Computed values

r2SCAN+rVV10 run on single Al adatom at a densely packed step edge of Au(100) finished: d_NN(Au) at the step foot = 2.51 Å, net Bader charge at the bottom of the step = 1.72 e, absolute value of the Hirshfeld magnetic moment at the step's foot = 0.00 μB